Simulation summary

Crystal & Space group & System & Functional & Remark & Result & expt. \\
\hline
GaIn2ScN4 & Cm & (001) plane strained biaxially by -1% & PBEsol & doubtful & harmonic mean of the directional hole effective masses 1.140 m_e & - \\
TiSrO3 & Imma & -2.4% (001) biaxial strain, out-of-plane dimension fixed & r2SCAN+rVV10 & doubtful & harmonic mean of the directional hole effective masses 1.454 m_e & - \\
Ti2Si3C5 & P3m1 & under an applied pressure of 4 GPa & GLLB-SC & doubtful & harmonic mean of the directional hole effective masses 1.923 m_e & - \\
ZrHfS4 & P-3m1 & uniaxial [1-100] strain of -4.5% & PBE+D3(BJ) & - & harmonic mean of the directional hole effective masses 0.343 m_e; E(ε) − E(0) 19.94 meV per atom; uniaxial tensile stress (negative in compression) -6.411 GPa & - \\
4H-ZnS & - & (10-10) plane strained biaxially by +0.8% & PBEsol & - & harmonic mean of the directional hole effective masses 0.410 m_e; E(ε) − E(0) 0.775 meV per atom; mean biaxial stress (tension positive) 1.151 GPa & unstrained ZnS (phase not stated): hole mass = 0.57 m_e (average weighted mass) \\
Zn2STe & P3m1 & - & PBE+D3(BJ) & - & harmonic mean of the directional hole effective masses 0.244 m_e & - \\
ScBiO3 & R3c & (0001) plane strained biaxially by -0.5% & LDA+SOC & doubtful & harmonic mean of the directional hole effective masses 1.677 m_e & - \\
AsSbSTe2 & - & sheet, +1.5% biaxial strain in its plane & LAK & - & harmonic mean of the directional hole effective masses 0.583 m_e; E(ε) − E(0) 3.683 meV per atom; average in-plane stress (tensile positive) 1.311 N/m & - \\
ZrAl2CaO6 & R32 & - & SCAN & - & harmonic mean of the directional hole effective masses 1.011 m_e & - \\
Ge3SiO8 & P2/m & (100) plane strained biaxially by +1% & PBE & - & harmonic mean of the directional hole effective masses 1.429 m_e; E(ε) − E(0) 2.285 meV per atom; mean biaxial stress (tension positive) 4.137 GPa & - \\
Ag3BO3 & R-3c & -0.75% biaxial strain in the (0001) plane & PBE & doubtful & harmonic mean of the directional hole effective masses 2.383 m_e & - \\
AlBN2 & R3m & - & PBE & doubtful & harmonic mean of the directional hole effective masses 0.701 m_e & - \\
La2LuAlO6 & C2/m & -0.8% uniaxial strain along [001] & TPSS & - & harmonic mean of the directional hole effective masses 1.351 m_e & - \\
Cu4ClI3 & Cm & +1.8% shear deformation between [001] and [010] & PBE & - & harmonic mean of the directional hole effective masses 0.591 m_e & - \\
Cd4MgS4Se & R3m & - & PBEsol & - & harmonic mean of the directional hole effective masses 0.359 m_e & - \\
AlInSc3N5 & R3m & - & PBEsol & - & harmonic mean of the directional hole effective masses 0.513 m_e & - \\
GaB2As2Sb & P3m1 & - & LDA & doubtful: the gap is so narrow that the bands may be inverted & harmonic mean of the directional hole effective masses 0.188 m_e & - \\
NaInO2 & R-3m & +1% uniaxial strain along [11-20] & revPBE+D3(BJ) & doubtful & harmonic mean of the directional hole effective masses 1.679 m_e & - \\
alpha-cristobalite-like CO2 & P41212 & (001) plane strained biaxially by -2.4% & PBEsol+D3 & - & harmonic mean of the directional hole effective masses 1.386 m_e & - \\
AlB3N4 & Imm2 & under an applied pressure of 6 GPa & PBE+D3 & doubtful & harmonic mean of the directional hole effective masses 1.201 m_e & - \\
Ga2AlInS6 & Cm & +1.5% uniaxial deformation along [010], cell otherwise fixed & PBEsol & doubtful & harmonic mean of the directional hole effective masses 0.946 m_e & - \\
InGa3S4 & P3m1 & +1% biaxial strain in the (0001) plane & r2SCAN+rVV10 & - & harmonic mean of the directional hole effective masses 0.433 m_e; E(ε) − E(0) 1.808 meV per atom; mean biaxial stress (tension positive) 1.376 GPa & - \\
beta-Si3N4 & P63/m & -3% uniaxial deformation along [1-100], cell otherwise fixed & PBEsol+D3(BJ) & - & harmonic mean of the directional hole effective masses 0.967 m_e; E(ε) − E(0) 12.39 meV per atom; uniaxial tensile stress (negative in compression) -12.46 GPa & - \\
Ge3Si3N8 & R3 & (0001) plane strained biaxially by +1.6% & r²SCAN & - & harmonic mean of the directional hole effective masses 1.345 m_e & - \\
Sc6SSe4Te4 & - & isolated sheet & r²SCAN & - & harmonic mean of the directional hole effective masses 0.319 m_e & - \\
GeSi2N4 & Cc & -1% biaxial strain in the (001) plane & PBE & doubtful & harmonic mean of the directional hole effective masses 1.348 m_e & - \\
Rb4GeS4 & P-43m & (001) plane strained biaxially by -4.5% & PBEsol & doubtful & harmonic mean of the directional hole effective masses 5.385 m_e & - \\
Zr3Ge3N8 & R3 & - & PBE & doubtful & harmonic mean of the directional hole effective masses 2.821 m_e & - \\
cubic ZrO2 & Fm-3m & at 5 GPa & PBEsol & - & harmonic mean of the directional hole effective masses 0.701 m_e & - \\
SrBaF2Cl2 & Imma & uniaxial [010] strain of -1% & r2SCAN+D4 & - & harmonic mean of the directional hole effective masses 1.924 m_e & - \\
ZnHgPb6Se8 & P2/m & - & PBE & doubtful & harmonic mean of the directional hole effective masses 0.500 m_e & - \\
Ag2KPS4 & I-42m & (100) plane strained biaxially by +1% & GLLB-SC & - & harmonic mean of the directional hole effective masses 0.639 m_e & - \\